Compound  Space group  Theory  Debye temperature from elastic wave velocities [K]
TiNb3B4  Pmm2, #25  r2SCAN meta-GGA  805.1